neutral complex [Ag(C2H7NO)(OH)] in water, linear, singlet, ligand bound by 1 amine N, protonated at alcohol O; ligand, in any protonation state: ethanolamine; ωB97M-V/SMD//B3LYP-D4 with no outer waters; Wiberg bond order between silver and the ligand's amine nitrogen: 0.28; Ag-OH bond order (Wiberg): 0.32